First-principles data

Calculations on titanium at an interstitial site ($\mathrm{Ti_{i}}$) in 2H-tungsten(IV) selenide with r2SCAN+rVV10 yield a titanium Bader net charge at a total defect charge of +2 of 1.38 e and a titanium Bader net charge at a total defect charge of +1 of 1.19 e.